## GaAlAs₂ (P-4m2) with a substitutional Cd concentration of 6.8×10²⁰/cm³ (6.25% of Al lattice sites), ordered alloy, periodically repeated neutral dopants, lattice constants fixed at the undoped r2SCAN values, no SOC
r2SCAN results
remark: not checked against measurements
energy separation of the Γ valley from the lowest conduction band minimum in the undoped crystal: 0.074 eV
change from undoped to doped in the band-edge-referenced energy of the conduction valley at k = 0: -0.010 eV
energy of the conduction valley at 0.94 along Γ→M above the CBM, undoped host: 0.304 eV
doping-induced change in the energy of the conduction valley at 0.94 of the way along Γ→M relative to the CBM: 0.034 eV

## RuSi in No. 221, (110)[001] shear loading, all other σ_ij = 0
RPBE results
τ_true(γ = 1.4%): 0.92 GPa
τ_true(γ = 3.5%): 2.43 GPa
τ_true(γ = 7%): 5.26 GPa
τ_true(γ = 10.5%): 8.15 GPa

## 3C-SiC, Sn substitutional on C, defect conc. 1E20/cm3, q = +3, 3 unpaired e⁻, excl. free-carrier scattering
r2SCAN + T-matrix and Boltzmann transport results
remark: this method missed its lab check on dopants that give free carriers; the defect's scattering is probably a little low; leaves out scattering by the defect's spin or reorientation
mean phonon relaxation rate due to defect scattering at 2 THz: 2.9 ns⁻¹
mean phonon relaxation rate due to defect scattering at 3 THz: 410 ns⁻¹
mean phonon relaxation rate due to defect scattering at 4 THz: 83 ns⁻¹
mean phonon relaxation rate due to defect scattering at 6 THz: 48 ns⁻¹
mean phonon relaxation rate due to defect scattering at 8 THz: 150 ns⁻¹
mean phonon relaxation rate due to defect scattering at 12 THz: 150 ns⁻¹

## InAs (F-43m) with P on 1.56% of the As sites (2.8×10²⁰ cm⁻³), periodic array of neutral dopants, at the undoped r2SCAN+rVV10 lattice, no spin-orbit coupling
LAK on r2SCAN geometries results
remark: not checked against measurements
number of free carriers each dopant contributes to the host bands: 0.00

## amorphous In-Ga oxide (In:Ga = 2:1), O atom (bonded to 3 In; to 3 In and 1 Ga without the defect; 2.66 Å from the defect) at an O vacancy (charge +2; the missing O was bonded to 3 In and 1 Ga; nearest metals In at 2.4 Å, Ga at 2.5 Å, In at 2.5 Å, In at 2.6 Å and Ga at 3.3 Å)
HSE06 on r2SCAN geometries results
remark: such values missed their lab check; a learned potential made the glass; includes a lasting rearrangement of the glass
C_Q(¹⁷O): 4.86 MHz

## monoclinic Ga₂O₃, Zn substitutional on Ga adjacent to a F substitutional on O, charge +1, spin 1/2, on the Ga site with 4 O at a mean 1.84 Å and the O site with 3 Ga at a mean 1.91 Å, about C1 symmetry, nucleus: O with 3 Ga at 1.88 to 2.04 Å, 2.39 Å from the atom with the most spin
HSE06 results
p-orbital spin population in the atom's PAW sphere: 0.236 electrons

## Si3H8 adsorbed on Si-terminated Mo3Si(110) precovered with 8.9 Cl per nm², 1.35 nm² cell
rev-vdW-DF2 results
Bader net charge Q_ads: 0.02 e
ΔWF on adsorption: -0.03 eV
ω_max of the adsorbate (harmonic): 2161 cm⁻¹

## [TeO₂(H₃SiO₄)(OH)₃]²⁻(aq), octahedral, singlet, ligand bound by 1 O, protonated at O ×3; ligand, in any protonation state: silicate
ωB97M-V/SMD//B3LYP-D4 with no outer waters results
intrinsic atomic orbital (IAO) charge of the Te atom: 2.75 e
intrinsic atomic orbital (IAO) charge of the H₃SiO₄ ligand: -0.82 e
⟨q_IAO⟩ of the OH ligands: -0.54 e
average oxo ligand charge (IAO): -1.15 e
highest IAO charge on any H atom: 0.422 e

## molybdenum (100) surface, bare before adsorption, with 5.1 × 10¹⁴ Br atoms/cm² adsorbed, reaction 1/2 Br2(g) → Br(surface), 0.79 nm² supercell
r2SCAN+rVV10 results
remark: this method missed its lab check; r2SCAN+rVV10's magnetism here may be an artefact
mean differential reaction energy over the range from zero to this coverage: -3.24 eV
avg. reaction energy, initial coverage 2.5 nm⁻², final coverage as stated: -3.20 eV

## Ni3Si in Pm-3m, Fe on Si's site, rich limits set by the pure elements or spontaneous vacancies, ignoring other compounds
r2SCAN results
remark: not checked against measurements
Fe impurity formation energy in the Ni-rich limit, referenced to bulk Fe: -0.10 eV
Fe impurity formation energy in the Si-rich limit, referenced to bulk Fe: 1.64 eV

## RuCl₂ on Al/Ru-terminated RuAl(110)
RPBE//rev-vdW-DF2 results
remark: the same calculation in rev-vdW-DF2 missed its lab check
formation energy with Ru(s), HCl(g) and H₂(g) as reference states: -0.61 eV

## amorphous multicomponent oxide with In, Ga and Zn cations in a mole ratio of 1:3:6, O atom (bonded to 2 Ga and 1 Zn; to 2 Ga and 2 Zn without the defect; 2.47 Å from the defect) at an O vacancy (charge 0; the missing O was bonded to 1 Ga and 3 Zn; nearest metals Ga at 1.6 Å, Zn at 1.6 Å, Zn at 2.1 Å, Zn at 2.4 Å and Ga at 3.4 Å)
LAK on r2SCAN geometries results
remark: such values missed their lab check; a learned potential made the glass; the sign means little, as η is near 1
C_Q(¹⁷O): -3.21 MHz